## unsupported 8-cation-layer (001) slab cleaved from ferroelectric o-Hf0.5Zr0.5O2 (Pca21), H2O coverage of 2 per 26 Å² on each side, polar axis along [001], Hf and Zr on alternating planes, faces identified by the as-cut polarization
r2SCAN on r2SCAN+rVV10 geometries results
remark: the same calculation in r2SCAN+rVV10 missed its lab check; the film left that phase as it relaxed, and what it became depends on the search; rough, as the bare film leaves this phase
binding energy per adsorbed H2O relative to the pristine film (negative for favorable binding): -1.378 eV